Crystal, Case, Theory, Remark, Minimum migration energy for one hop [eV], "Dissolution energy at the saddle point of the lowest-barrier hop, relative to bulk In [eV]"
additional indium atom in the amorphous Ta50N32O18 matrix, "seeded in the largest open-volume sites and relaxed, site-averaged", DFT (r2SCAN), this method missed its lab check; a learned potential made the glass; some hops don't start from their lowest state; single hops understate the barrier to diffusion, 2.49, 4.27